First-principles data

Q: What does PBEsol on r2SCAN geometries give for vacancy-mediated migration of Au in NbSi2 (P6_222) (on Si's site, paired with a vacancy of Si) (remark: not checked against measurements)?
A: The solute–vacancy binding energy (positive = attractive) is 0.17 eV.

Task: estimate the optB86b-vdW on r2SCAN geometries result for vacancy-mediated migration of Ru in Al3Nb (I4/mmm) (starting from Ru on Al's site and a vacancy of Al, whose lowest pair has Ru moved to Nb's site) (remark: not checked against measurements; the host rearranges differently round the pair and the lone vacancy).
Answer: solute–vacancy binding energy (positive = attractive) -0.09 eV

Q: What does DFT (r2SCAN) give for vacancy-mediated migration of In in AlRu (Pm-3m) (on Ru's site, paired with a vacancy of Ru) (remark: not checked against measurements)?
A: The solute–vacancy binding energy (positive = attractive) is 0.24 eV.

Q: What does DFT (r2SCAN) give for Fe migration by the vacancy mechanism in ZrN (Fm-3m) (on Zr's site, paired with a vacancy of Zr) (remark: not checked against measurements)?
A: The solute–vacancy binding energy (positive = attractive) is 0.05 eV.

Q: What does RPBE on r2SCAN geometries give for vacancy-mediated migration of Pt in ZrSi2 (Cmcm) (on Zr's site, paired with a vacancy of Zr, axes c < a < b) (remark: not checked against measurements; the host rearranges differently round the pair and the lone vacancy)?
A: The solute–vacancy binding energy (positive = attractive) is 0.06 eV.

Q: What does RPBE on r2SCAN geometries give for vacancy-mediated migration of Bi in Ni3Si (Pm-3m) (starting from Bi on Ni's site and a vacancy of Ni, whose lowest pair has Bi moved to Si's site) (remark: not checked against measurements; the host rearranges differently round the pair and the lone vacancy)?
A: The solute–vacancy binding energy (positive = attractive) is 1.63 eV.

Task: estimate the RPBE on r2SCAN geometries result for vacancy-mediated migration of Rh in ZrC (Fm-3m) (on Zr's site, paired with a vacancy of Zr) (remark: not checked against measurements).
Answer: solute–vacancy binding energy (positive = attractive) 2.26 eV

Q: What does PBEsol on r2SCAN geometries give for Pd migration by the vacancy mechanism in IrAl (Pm-3m) (on Al's site, paired with a vacancy of Al) (remark: not checked against measurements; may not be converged with the cell's size)?
A: The solute–vacancy binding energy (positive = attractive) is -0.32 eV.